First-principles data

Compound; Symmetry; Functional; Bulk modulus [GPa]
cubic HfN2 (hafnium dinitride); Pa-3; r2SCAN; 249
orthorhombic Sr2CaNiCu2; Cmcm; r2SCAN; 32
trigonal VBO4; P3121; r2SCAN; 36
monoclinic FeNi3; C2/m; r2SCAN; 209
rhombohedral Cs4MgCl6; R-3c; r2SCAN+rVV10; 18
cubic Mg3InN; Pm-3m; r2SCAN; 77
orthorhombic TiMoB2; Amm2; r2SCAN; 276
V3Re4N5; P-6m2; r2SCAN; 390
trigonal PbTb2I2; P-3m1; r2SCAN+rVV10; 25
GeWO4; Cc; r2SCAN; 73
W7Re2B4C7; P-6m2; r2SCAN; 390
Cs2CeO3; Cmc21; r2SCAN; 37
triclinic CuMgTi2O6; P-1; r2SCAN+U; 159
Li2SrGe; Pmmn; r2SCAN; 29
orthorhombic Co2SiN3; Cmc21; r2SCAN; 195
cubic NaRuO3; Pn-3; r2SCAN; 80
monoclinic V6O13 (hexavanadium tridecaoxide); C2/m; r2SCAN; 185
W2Mo2C3; Pmn21; r2SCAN; 346
cubic Ti6WN8; Fm-3m; r2SCAN; 264
AgHgVO4; Pnma; r2SCAN; 42
LiCa6Co(SeO3)8; I-4; r2SCAN+U; 46
tetragonal NaLiMgSiTe4; I-4; r2SCAN+rVV10; 23
triclinic Ba5Fe5In2(SO4)12; P-1; r2SCAN+U; 40
rhombohedral Th2CF; R-3m; r2SCAN+rVV10; 124